Calculated properties

With LAK ΔSCF on r2SCAN geometries, we obtain for an O atom (bonded to 1 Si at 1.66 Å and 3 W at 2.12 to 2.34 Å; 2.8 Å from the defect's centre; 1.5 Å outside the electrode's outer plane) at interstitial O (1.2 Å outside the electrode's outer plane) in a stack of W(110)/a-SiO2/W(110) stack with 1.8 extra O atoms per nm² (remark: atoms' shifts narrowly missed their lab check; one small model of the interface; the stack has a lower, rebuilt form; the shift's zero is unsure by a few tenths of an eV) an O 1s core-level shift relative to the mean binding energy 3 to 5.5 Å from the metal in defect-free amorphous SiO2 of -0.78 eV.
With HSE06, we obtain for a defect pair of a Mg substitutional on Ga and a Hf substitutional on Ga (MgGa–HfGa) in beta-Ga2O3 (charge state +1, total spin 1/2, Ga sites with CN = 6 (avg. Ga–O 2.00 Å) and CN = 6 (avg. 2.00 Å), point group ≈ C1) a total net spin on gallium atoms of -0.01 electrons, a total net spin on hafnium atoms of 0.00 electrons, a total net spin on magnesium atoms of 0.00 electrons and a total net spin on oxygen atoms of 1.02 electrons.
With DLPNO-CCSD(T)/CBS//B3LYP-D4 plus ωB97M-V/SMD solvation, we obtain for the silicon nitride wet-etch step in which aqueous H3O⁺ breaks the Si-N bond of the model cluster SiF3-NHSiH3 by acid hydrolysis (1 extra explicit H2O, 1 M etchant, associative mechanism) (remark: this method missed its lab check; with so few waters the barrier may be far off; ωB97M-V's Si-N barriers are far below those from measured etch rates) an overall free-energy barrier ΔG‡ (25 °C, largest climb from the reactants or any earlier minimum) of 51.8 kJ mol⁻¹ and a per-bond log10 TST rate (rate in s⁻¹) for 1 M etchant at T = 25 °C of 3.7.
With r2SCAN+rVV10, we obtain for (0001)-oriented wurtzite ZnO between short-circuited vanadium-terminated VN(111) electrodes (8 cation planes thick, rock-salt VN strained to fit the film, single domain, at the interface that the polarization points toward) (remark: not checked against measurements; an electrode reconstructed; an interface reacted; the film reconstructed here) an O(film)–V(electrode) contacts per unit interface area of 33.3 per nm², a min. contact length (film O to electrode V) of 1.96 angstrom, an avg. contact length, film O to electrode V of 1.99 angstrom, a Zn(film)–V(electrode) contacts per unit interface area of 11.1 per nm², a min. contact length (film Zn to electrode V) of 2.89 angstrom and an avg. contact length, film Zn to electrode V of 2.97 angstrom.
Calculations on a Ga substitutional on Ti (GaTi) in TiN (Fm-3m) with optB86b-vdW on r2SCAN geometries (remark: not checked against measurements) yield a solution energy of Ga relative to bulk Ga and bulk Ti of 4.44 eV.
Calculations on the P interstitial (P_{i}) in wurtzite GaN (charge state 0, 1 unpaired electron, defect density 1e20 cm⁻³, isotropic average) with PBEsol (partly with r2SCAN force constants) + T-matrix and Boltzmann transport (remark: the same calculation in r2SCAN missed its lab check; leaves out scattering by the defect's spin or reorientation; from a small supercell, whose images affect the defect strongly) yield a LTC at 300 K with the defect modelled as massless and altering only the interatomic force constants of 98.5 W/m-K.
Calculations on a defect pair of the H interstitial and an O monovacancy (H_{i}–V_{O}) in zircon (ZrSiO4) (q = +1) with r2SCAN (remark: the H fills the vacancy) yield an atoms-in-molecules (AIM) charge of one silicon atom 1.6 Å from the defect's center of 3.08 e, an atoms-in-molecules (AIM) charge of one zirconium atom 2.3 Å from the defect's center of 2.70 e, an atoms-in-molecules (AIM) charge of one oxygen atom 2.4 Å from the defect's center of -1.50 e, an atoms-in-molecules (AIM) charge of one zirconium atom 2.5 Å from the defect's center of 2.73 e, an atoms-in-molecules (AIM) charge of one oxygen atom 2.5 Å from the defect's center of -1.49 e and an average net Bader charge of 2 oxygen atoms at a distance of 2.7 Å from the defect centre of -1.49 e.
With transition-state theory with Eckart tunneling on ωB97M-V//ωB97X-D3(BJ), we obtain for the protonolysis reaction TaBr5 + (CH3)3CNH2 → Ta((CH3)3CNH)Br4 + HBr in the gas phase (remark: this method missed its lab check on rates) a log₁₀ reaction probability per collision (100 °C, high-pressure limit) of -10.5, a log₁₀ reaction probability per collision (200 °C, high-pressure limit) of -9.6, a log₁₀ reaction probability per collision (300 °C, high-pressure limit) of -9.0 and a log₁₀ reaction probability per collision (400 °C, high-pressure limit) of -8.5.
Calculations on an O atom (neighbours Ga at 1.89 Å (which has 5 O), Ga at 1.90 Å (4 O), Zn at 2.02 Å (4 O), Zn at 2.09 Å (4 O); 3.89 Å from the defect) at an O vacancy (charge +2; the missing O was bonded to 2 Ga and 2 Zn; nearest metals Ga at 2.1 Å, Ga at 2.3 Å, Zn at 2.4 Å, Zn at 2.7 Å and Ga at 3.6 Å) in gallium zinc oxide (amorphous, 2 Ga per 1 Zn) (broadened by 1 eV, energy scale aligned to the experimental peak of ZnO) with r2SCAN with half a core hole (remark: not checked against measurements; a learned potential made the glass) yield an O K-edge XANES peak height (absolute cross section, peak 1 of 2) of 1.09 Mb and a σ_abs at O K-edge peak 2 of 2 of 1.39 Mb.
Calculations on the band of the antisymmetric Al-O stretch of O bonded to three Al and Mo (mixed with the Al-F stretch of F bonded to Al and Mo; the lower in wavenumber of 2 such; one mode per cell) at the reacting site after the step MoF6 → MoF5* + F* on clean α-Al2O3(0001) surface (in-plane cell area of 1.4 nm²) with PBEsol (remark: not checked against measurements; the product may have lower forms; less sure, as it couples to atoms that were held) yield a per-cell infrared absorption intensity for light polarized normal to the surface of 6.3 km/mol.
Calculations on a defect pair of a Si substitutional on In and a C substitutional on P (SiIn–CP) in cubic InP (F-43m) (charge-state-specific ground-state geometry) with DD-r2SCAN yield a relaxation volume ΔV_rel of the 0 charge state of -41.9 Å³, a slope of the defect formation energy versus biaxial strain in the (001) plane (tensile positive) for charge state 0 of 169 meV/%, a strain derivative of the defect formation energy for uniaxial stress along [110] (tensile strain positive), charge state 0, minimum over defect orientations of 74 meV/% and a strain derivative of the defect formation energy for uniaxial stress along [110] (tensile strain positive), charge state 0, maximum over defect orientations of 94 meV/%.
With r2SCAN+rVV10 on rev-vdW-DF2 geometries, we obtain for an ordered monolayer of the carboxylic acid C8H8O2 (R-COOH → RCOO* + H*, R = benzyl, H* on a surface anion) on bare (-111)-oriented monoclinic HfO2 surface (molecules packed at 2.29 per nm², 1 to a cell) (remark: not checked against measurements) an average reaction energy per adsorbate (uncoated surface and gas as reference, negative = favourable) of -3.48 eV.
Calculations on a defect pair of substitutional Ga and substitutional Au (GaSi–AuSi) in diamond cubic Si (total magnetic moment 1 μB for q = +1 and 2 μB for q = 0) with HSE06 (remark: the spin is unsure) yield a (0/1+) defect level above the top of the valence band of 0.19 eV and a (0/1+) defect level below the bottom of the conduction band of 0.95 eV.
With binary-encounter-Bethe (BEB) theory on G0W0 levels//ωB97X-D3(BJ), we obtain for gaseous ZrF2(NMe2) (name: (dimethylamido)difluorozirconium) (remark: not checked against measurements) a maximum total electron-impact ionization cross section of 15.3 Å² and an energy of the electron-impact ionisation cross-section maximum of 82 eV.
Calculations on Pd-for-Si substitution at one site 2.7 Å below the Si-terminated hexagonal MoSi2(10-11) surface with BEEF-vdW on rescaled rev-vdW-DF2 geometries (remark: the same calculation in rev-vdW-DF2 missed its lab check on pure metals) yield a substitution energy E_sub (Pd on the Si site, elemental solid reference states) of 1.19 eV and a segregation energy E_seg with respect to the same type of site at a depth of 4.5 Å (negative if this site is favoured) of -0.34 eV.
Calculations on an O atom (bonded to 3 Hf at 2.05 to 2.11 Å; 4.0 Å from the defect's centre; 3.9 Å into the amorphous HfO2 from the interface) at an O vacancy (charge +2; 5.8 Å into the amorphous HfO2 from the interface) in a stack of amorphous HfO2 on an amorphous InGa3Zn2O8 substrate with HSE06 ΔSCF (remark: atoms' shifts narrowly missed their lab check; one small model of the interface) yield an O 1s BE shift (reference: mean peak position inside the amorphous HfO2, defect absent) of 0.20 eV.
With r2SCAN, we obtain for Mg on Si's site in 4H-SiC (P63mc) (4H polytype, charge 0, C3v symmetry, local vibrational mode: the 3rd highest of 3, mostly of atoms other than the defect's Mg, degenerate, in a phonon gap) (remark: its lab check passed, but had no case like this) a harmonic frequency of 647 cm⁻¹, a harmonic mode frequency ω (96-site supercell, Brillouin zone sampled at one point) of 647 cm⁻¹ and a harmonic vibrational wavenumber after ²⁴Mg → ²⁶Mg substitution of the defect Mg atom of 646 cm⁻¹.
Calculations on the band of the rock of CH3 bonded to Si (mixed with the antisymmetric Si-C stretch of CH3 bonded to Si; the 2nd highest in wavenumber of 3 such; 2 modes per cell) at the reacting site before the step Cl* + SiMe3* → SiMe3Cl (earlier: SiMe3Cl dissociates at its bond to Cl) on clean Ir(111) (in-plane cell area of 1.0 nm²) with rev-vdW-DF2 (remark: not checked against measurements) yield a per-cell infrared absorption intensity for light polarized normal to the surface of 0.0 km/mol.
Calculations on GaSb (F-43m) (stretched along [111] with all other stress components relaxed to a constant 8 GPa hydrostatic pressure, stress and strain in excess of their hydrostatic values) with HSE06 on r2SCAN geometries (remark: on a coarse k-mesh that may miss the band edges) yield an Eg at the highest stress reached with r2SCAN of 0.00 eV.
With HSE06-D3(BJ)//r2SCAN+rVV10, we obtain for the etch step (*Ge)2(*GeF)GeF + NH3(g) → (*Ge)2(*GeF)Ge(NH2) + HF(g) (NH3 replacing F) on Ge(100)-(2×1), with one F on each dimer atom (1.28 nm² cell) (remark: its k-points omit Γ, so the gap may be too wide) a calculated HOMO–LUMO gap of the thin slab before the step, including surface states of 1.75 eV, a vacuum-aligned HOMO level of the starting slab of -7.59 eV, a vacuum-aligned LUMO level of the starting slab of -5.84 eV, a calculated Eg (thin slab with surface states, after the step, any gaseous product desorbed) of 1.73 eV, an E_HOMO − E_vac of the slab (after the step, any gaseous product desorbed) of -7.03 eV and an E_LUMO − E_vac of the slab (after the step, any gaseous product desorbed) of -5.30 eV.
With HSE06, we obtain for a substitutional silicon defect (Si_C) near the Al2O3-on-SiC interface (4H polytype, (0001) plane) (distance 3.2 Å into the 4H-SiC layer from interface 2, 4H-SiC C-face (000-1) / Al2O3, site with 4 bonds to Si) (remark: one site in one model) a M_tot (spin) for charge state +1 of 1 μB, a minimum bond length at the Si atom (Si–Si bond), charge state +1 of 2.184 angstrom, an intrinsic atomic orbital charge, Si atom, q = +1 of -0.13 e and a largest atomic Hirshfeld spin population, on Si, charge state +1 of 0.21 μB.
With r2SCAN+rVV10, we obtain for B-Y co-doped h-BN-like AlN (8.33% B, 8.33% Y of cation sites), constrained to be planar (stress-free, Al40B4Y4N48 SQS supercell, one configuration) an effective number of nearest neighbors of N of 3.5 and an average first-shell bond length of N of 1.863 angstrom.
With LAK ΔSCF on r2SCAN geometries, we obtain for an O atom (neighbours Ga at 1.91 Å (which has 3 O), In at 2.10 Å (5 O), In at 2.20 Å (5 O); 3.1 Å from the defect) at an O vacancy with one H 2.0 Å away (charge -1; as H on metal; the missing O was bonded to 1 In, 1 Ga and 1 Zn; the metals nearest to the vacant site are Zn at 1.6 Å, Ga at 1.7 Å, In at 2.3 Å, Zn at 3.4 Å and In at 3.4 Å) in amorphous In-Ga-Zn oxide (In:Ga:Zn = 5:1:6) (remark: not checked against measurements; a learned potential made the glass; it may ionize in a larger cell; metals trap two of the electrons, and in HSE06 such forms are almost never as stable as charge +1; without the cell's charged background, about 0.2 eV higher per unit of positive charge) an O 1s binding energy relative to the average for oxygen in the defect-free film of -0.64 eV.
With PBE0-D3(BJ) on r2SCAN+rVV10 geometries, we obtain for the reaction Ge-S + H2S → Ge-SH + H-S of one molecule with one Ge-S bond in amorphous GeS2 network (one site chosen for a low-lying TS, d(Ge–S) = 2.14 Å, ∠Ge–S–Ge = 100°, 3 S on the attacked Ge, 2 Ge on the leaving S) (remark: a learned potential made the glass; the attacked bond doesn't fully break) a calculated supercell bandgap at the Γ point in the transition state of 3.12 eV and a calculated product-state energy gap of the cell at the Gamma point of 2.96 eV.